First-principles data

BaMn2PBi (I4mm, no. 107) by MACE-MPA-0 (machine-learned potential) (remark: not the ground state) -> B0 53 GPa
Hg3S2Se (R3m, no. 160) by r2SCAN -> B0 55 GPa
Ni7Cu2 (P-62m, no. 189) by MACE-MPA-0 (machine-learned potential) -> B0 176 GPa
Hf3TaC4 (Pm-3m, no. 221) by PET-MAD-S 1.6 (machine-learned potential) -> B0 236 GPa
MgGaAlSe3Te (P1) by PET-MAD-S 1.6 (machine-learned potential) -> B0 35 GPa
V2Mn3CoSi2 (R3m) by r2SCAN -> B0 271 GPa
TiFe2Zn (P4/mmm, no. 123), at the lattice parameters of TiFe2Cd by PBEsol (remark: doubtful) -> B0 57 GPa
Cd3HfSe2Br6 (P21/c) by PET-OMat-S (machine-learned potential) -> B0 17 GPa
Fe3PtCo4 (P4/mmm) by PET-OMat-S (machine-learned potential) -> B0 190 GPa
Bi3AlO (Pm-3m, no. 221) by LDA -> B0 71 GPa
Ni (R-3m, no. 166) by PBEsol -> B0 229 GPa; vs expt.: Ni (fcc, Fm-3m): bulk modulus 180 GPa (approximate value)
EuPd5 (P6/mmm) by PET-OMat-S (machine-learned potential) -> B0 116 GPa